unsupported 6-cation-layer ZrO2 (-111) slab cleaved from the monoclinic P21/c phase, bare slab, 1 Sr_Zr + 1 V_O per 44 Å² cell, Sr in the topmost cation layer by r2SCAN on r2SCAN+rVV10 geometries (remark: the same calculation in r2SCAN+rVV10 missed its lab check) -> segregation energy from the film's middle (negative if favorable) -2.346 eV per Sr